First-principles data

[detailed balance with unit sticking on optB88-vdW//rev-vdW-DF2] Hdmap adsorbed on Al-terminated θ-CuAl2(001), Hdmap: 1-dimethylamino-2-propanol (remark: the same calculation in rev-vdW-DF2 missed its lab check on binding energies): log10 k_des (s⁻¹) at 200 °C = 5.1, log10 k_des (s⁻¹) at 300 °C = 7.4, log10 k_des (s⁻¹) at 400 °C = 9.1
[DD-PBE0] (O₂)_i in a-InGaO (In:Ga = 1:1), site by a void, relaxed structure for q = 0: triplet O₂, zero metal coordination on each O (remark: a learned potential made the glass; not checked against measurements, and a related check on crystals missed; one site in one model; includes a lasting rearrangement of the glass): U_eff = -0.73 eV
[r2SCAN ΔSCF] monoclinic ZrO₂ (space group P2₁/c), Se_O defect, charge 0, on the O site with 3 Zr at 2.05 to 2.16 Å, atom: Zr with 7 O at 2.05 to 2.32 Å and 1 Se at 3.39 Å, 3.4 Å from the defect (remark: such values missed their lab check, which had only other elements): E_B(Zr 3d) − E_B(Zr 3d, perfect crystal) = 0.14 eV, initial-state term of ΔE_B(Zr 3d) (defective minus perfect crystal) = 0.19 eV, final-state contribution to the Zr 3d core-level shift relative to the perfect crystal = -0.05 eV
[r²SCAN] one extra Ir atom in 7% F fluorosilicate glass (SiOF), q = +1, midgap Fermi level, mean over the most stable site in each supercell (remark: not checked against measurements; the glass is a bond-switching model): solution energy relative to bulk Ir = 5.99 eV, insertion energy relative to an isolated Ir atom = -1.11 eV
[RPBE//rev-vdW-DF2] cyclo-CH(Si)CHCHCHCH adsorbed on the Co/Si-terminated CoSi(100) surface (remark: the same calculation in rev-vdW-DF2 missed its lab check): reaction energy to form it from the gases SiH₄, CH₄ and H₂ = 6.44 eV
[r2SCAN+rVV10 on rescaled rev-vdW-DF2 geometries] γ-TiAl(110) slab with one Cu-for-Al substitution in the top atomic layer of its Al-terminated surface, 4-atom cell indexing (remark: the same calculation in rev-vdW-DF2 missed its lab check on pure metals; the slab may have a lower magnetic state): Cu-for-Al substitution energy vs. solid copper and aluminum = 0.79 eV, E_seg (vs. equivalent site 5.5 Å deep, negative when this site is preferred) = -0.07 eV
[CCSD(T)//ωB97X-D3(BJ)] the gas-phase dissociative electron attachment e⁻ + WI2 → WI⁻ + I (remark: not checked against measurements; includes a large, rough spin-orbit shift; a ground state's spin is unsure): minimum energy thermochemically required for the reaction at 0 K = 1.37 eV
[r2SCAN ΔSCF] W(110)/a-HfO₂/W(110) stack with 6.2 extra O atoms per nm², W atom (bonded to 1 O at 2.10 Å, 8 W at 2.52 to 3.20 Å and 1 Hf at 2.92 Å; 0.3 Å into the electrode from the electrode's outer plane) in a stack (remark: atoms' shifts narrowly missed their lab check; one small model of the interface; the stack has a lower, rebuilt form): W 4f7/2 core-electron binding energy (CEBE) from the Fermi level, with one-line calibration to experiment = 30.77 eV, W 4f core-level shift (CLS) with respect to the mean line inside the electrode = -0.31 eV
[harmonic transition-state theory on rev-vdW-DF2] the reaction MoCl5* → MoCl4* + Cl* on Mo(110) precovered with 10.7 NH per nm², 1.12 nm² cell (remark: this method missed its lab check on clean surfaces' barriers; the layer rearranges into a higher form than its reference, and a lower one may exist; an adsorbed state may be short-lived; the barrier may be too high, as the path starts above the reactants' lowest state; may be too fast, as any rise to the separated fragments isn't counted): log10 of the forward rate constant in s⁻¹ at 200 °C = -0.6, log10 of the forward rate constant in s⁻¹ at 300 °C = 1.6, log10 of the forward rate constant in s⁻¹ at 400 °C = 3.2
[harmonic transition-state theory on optB88-vdW//rev-vdW-DF2] surface reaction CH₃CH₂CH₂_ads → CH₃CH₂CH_ads + H_ads on single-crystal Ru(101̄5) (remark: the same calculation in rev-vdW-DF2 missed its lab check on barriers): log10 of the forward rate constant in s⁻¹ at 200 °C = 8.7, log10 of the forward rate constant in s⁻¹ at 300 °C = 9.5, log10 of the forward rate constant in s⁻¹ at 400 °C = 10.1, log10 of the reverse rate constant in s⁻¹ at 300 °C, per site at unit coverages = 6.6
[r²SCAN] N dangling bond (backed by two Si) with added H near the interface of SiO2 on Si3N4, in the amorphous Si₃N₄, 4.4 Å away from interface 1 (remark: one site in one model; this method missed its lab check): N-H bond length, charge state 0 = 1.010 Å, harmonic N–H stretching wavenumber in charge state 0 = 3587 cm-1, anharmonic N-H stretch wavenumber, charge state 0 = 3448 cm-1, harmonic ν̃(N–D) for defect charge 0 = 2621 cm-1, anharmonic N-D stretching frequency, charge state 0 = 2546 cm-1
[transition-state theory on RPBE with PBEsol's prefactor] a single Ir adatom on Ti(0001) (remark: the same calculation in r2SCAN+rVV10 missed its lab check on barriers): Γ_hop per path in the easiest direction at 25 °C = 2.3e+07 s⁻¹, Γ_hop per path in the easiest direction at 100 °C = 2.3e+08 s⁻¹, Γ_hop per path in the easiest direction at 250 °C = 3.1e+09 s⁻¹, Γ_hop per path in the easiest direction at 400 °C = 1.3e+10 s⁻¹
[ωB97M-V//r2SCAN+rVV10] AlMe3 adsorbed on α-cristobalite SiO2(101) with 4.9 OCH3 per nm², coverage 0.61 per nm², reacted: split into AlC2H6 (on O) and C2H6 (with CH3 from the surface, unbound), 1 Al-C bond opened (remark: not checked against measurements; counts from the monomer, though the vapour can be largely dimers; other products may be lower): energy change on reactive adsorption of the gas-phase molecule (negative if exothermic) = -3.28 eV
[LAK on r2SCAN geometries] amorphous InGaZnO₄ quenched at 270 K/ps, O atom (bonded to 1 Ga and 2 Zn; 3.97 Å from the defect) at an O vacancy (charge 0; the missing O was bonded to 1 In, 1 Ga and 2 Zn; nearest metals Zn at 1.8 Å, Ga at 1.9 Å, In at 2.0 Å, Zn at 2.5 Å and Zn at 3.7 Å) (remark: such values missed their lab check; a learned potential made the glass): ¹⁷O quadrupole coupling C_Q (eQV_zz/h) = 4.48 MHz
[r2SCAN+rVV10] otherwise clean Si(001)-2×1, strained by +3.0% in its plane, reaction SiH2* → SiH* + H* (decomposition of an adsorbed fragment; the group's H moves to a surface Si atom that is bonded to its site) bridging neighbouring atoms of two dimers in one row (Si and Si), 2.51 nm² cell (remark: a bare dimer is flat rather than buckled in some state; a state with two lone dangling bonds may have a lower, spin-polarized form; on this stretched face a flat dimer may be lower; the reference surface isn't in its lowest form): zero-point energy correction to the reaction energy = -0.03 eV
[B2GP-PLYP-D3(BJ)//ωB97X-D3(BJ)] gas-phase ion-pair formation e⁻ + InMe2Cl → InMe2⁺ + Cl⁻ + e⁻ (remark: not checked against measurements): minimum energy thermochemically required for the reaction at 0 K = 6.57 eV
[HSE06 ΔSCF on r2SCAN geometries] amorphous In-Ga-Zn oxide (In:Ga:Zn = 2:3:1), Ga atom (neighbours O at 1.78, 1.94 and 1.95 Å; H at 1.54 Å; nearest metal Ga at 3.08 Å; 1.54 Å from the defect) at interstitial H (charge -1; as H on metal; nearest metals Ga at 1.5 Å, Ga at 1.9 Å, Ga at 3.1 Å, Ga at 3.6 Å and In at 3.8 Å) (remark: not checked against measurements; a learned potential made the glass; usually not the lowest form at this charge; includes a lasting rearrangement of the glass; without the cell's charged background, about 0.2 eV higher per unit of positive charge): Ga 2p BE shift vs. mean Ga BE of the defect-free film = -0.12 eV
[r2SCAN on r2SCAN+rVV10 geometries] NiAl(110) (clean surface), surface Ni atom (bonded to 6 Al and 4 Ni, and to Ga of the adsorbate; 0.2 Å below the adsorbate-free surface's top heavy atom) beside reacted GaCl3 (split into Cl2Ga (on Al and Ni) and Cl (on Al and Ni)), 1.08 nm⁻² coverage (remark: other products may be lower): Ni Bader charge (ground state) = -1.69 e, final-state Bader charge of Ni, including the core-hole charge = -0.91 e
[TASK on r2SCAN geometries] gallium nitride (GaN) (space group P6₃mc), prismatic stacking fault on (11-20), fault vector 1/2[11̄01], fault spacing 30 Å (remark: not checked against measurements): computed BGN = 0.096 eV, valence band edge shift with respect to the perfect crystal = 0.084 eV, conduction band minimum relative to that of the pristine bulk = -0.011 eV
[ωB97M(2)//PBE0-D3(BJ)] gas-phase reaction TiH(NMe2)3 → Ti(NMe2)2 + HNMe2 (remark: not checked against measurements): ΔH_298K for the reaction = 257.2 kJ mol⁻¹
[rev-vdW-DF2//r2SCAN+rVV10] silver (111) surface, bare before adsorption, with 20.8 × 10¹⁴ Cl atoms/cm² adsorbed, reaction Cl(g) → Cl(surface), 0.86 nm² supercell (remark: r2SCAN+rVV10 missed its lab check; a rebuilt layer, which a real surface needn't reach): integral reaction energy at this coverage, averaged from zero coverage = -2.54 eV
[LC-ωPBE-D3(BJ)/SMD//B3LYP-D4] aqueous cleavage of the Si-O bond of Si(OSiH3)(OH)2-OSiH3 (a cluster model of SiO2) by water (helped by acetic acid), explicit solvation by 3 further H2O, 1 mol dm⁻³ etchant, by an associative mechanism (remark: this method missed its lab check; the change with temperature is unreliable): log10 k (Eyring, per bond, k in s⁻¹, 80 °C, 1 M etchant) = -0.5
[PBEsol on HSE06 geometries] gallium arsenide (GaAs), V_Ga-O_As associate, charge 0, spin 1, about Cs symmetry, nucleus: Ga with 4 As at 2.44 to 2.47 Å, 2.44 Å from the atom with the most spin, mean of 2 alike: spin-up minus spin-down electron count in the atom's Voronoi cell = 0.013 electrons
[r2SCAN+rVV10] anatase TiO₂:Lu (2 Lu replacing Ti, 1 O vacancy, 12-formula-unit cell), relaxed to zero stress, lowest-energy configuration sampled, SG P1, axes as in ideal anatase, a ≤ b (remark: not checked against measurements; includes local shifts around the defects): site-averaged Ti polar displacement δ_a = 0.009 Å, b component of the average Ti polar displacement = 0.007 Å, average polar displacement of Ti along c = 0.008 Å, ionic polarization calculated from formal charges = 1.8 μC/cm2
[HSE06-D3(BJ)//r2SCAN+rVV10] (0001)-oriented β-Si₃N₄ covered by NH₂ and NH species at respective areal densities of 6.0 and 6.0 per nm², etch step (*N)2(*NH)SiF + PF5(g) → (*N)2SiF2···*NH(PF4) (PF5 adding across the Si-N back bond (to *NH)), cell area 1.50 nm² (remark: not checked against measurements; other bonds change too): E(product) − E(separated reactants) = 3.88 eV
[LAK on r2SCAN geometries] amorphous In-Ga-Zn-O (In:Ga:Zn = 10:1:1), O atom (bonded to 2 In and 1 Ga at 1.83 to 2.13 Å) (the lower in coupling of 2 such), defect-free, melt-quenched sample 1 (remark: such values missed their lab check; a learned potential made the glass; the sign means little, as η is near 1): ¹⁷O quadrupole coupling C_Q (eQV_zz/h) = -3.80 MHz
[RPBE//rev-vdW-DF2] decomposition of chemisorbed or physisorbed CHNH₂ to surface-bound CHNH and H on Si/Ti-terminated Ti₅Si₃(0001) (remark: the program warned about an electronic state; its magnetic state may differ from rev-vdW-DF2's): activation energy (E_a) relative to the adsorbed reactant state = 1.23 eV
[PBEsol on rescaled r2SCAN geometries] tantalum nitride (TaN) (space group P6̄m2), B trapped at a vacancy of Ta, B coordination: 2 N, incl. E_f(V_Ta) vs. elemental Ta, B source: B₂H₆, H₂ released (remark: not checked against measurements): solution energy E_sol excluding zero-point energy = 5.11 eV, solution energy including r2SCAN zero-point energy = 4.80 eV
[HSE06 + Boltzmann transport with a constant mean free path] RhGa3 (space group P42/mnm), r2SCAN structure (remark: the same calculation in r2SCAN missed its lab check): effective carrier density derived from the magnitude of the averaged Hall coefficient at 295 K = 1.86 ×10²² cm⁻³, Hall mobility per nanometre of carrier mean free path (T = 295 K) = 0.571 cm²/(V s)
[ωB97M-V//r2SCAN+rVV10] amorphous Al₂O₃ with 7.2 OH/nm², reaction Mo(CO)6 → Mo(CO)5* + CO at a full inhibitor layer of (dimethylamino)trimethylsilane (bound by SiMe3(NMe2) + H* → SiC3H9* + C2H7N; 2.7 per nm²), less one molecule per cell,, surface cell area 1.11 nm² (remark: not checked against measurements; one patch of a glass that a learned potential made; the slab has a lower form): ΔE_TS (vs. separated reactants) = 0.55 eV, reaction barrier from the adsorbed state = 1.30 eV, reaction energy to the adsorbed products, relative to the separated reactants = -0.40 eV, reaction energy between isolated reactants and isolated products = -0.09 eV
[r²SCAN] intermetallic CuAl (space group C2/m), off-center H on Cu's site, copper site, Wyckoff 2a, monoclinic angle β = 125°: defect relaxation volume (240-site supercell) = -0.7 Å^3, separation between the defect atom and its nearest Al neighbour = 1.68 Å, displacement of the H defect atom from its site center = 1.41 Å, Q_Bader(H), defect atom = -0.86 e
[rev-vdW-DF2] solid Hf(C13H21)(Me)3 (C13H21 has SMILES CC(C)(C)c1cc[c-](C(C)(C)C)c1), molecular crystal, SG P21/c, 4 f.u./primitive cell: average Hf–C bond length = 2.405 Å, shortest intermolecular C···H distance = 2.53 Å, min. intermol. H-H dist. = 2.13 Å, min. intermol. C-C dist. = 3.62 Å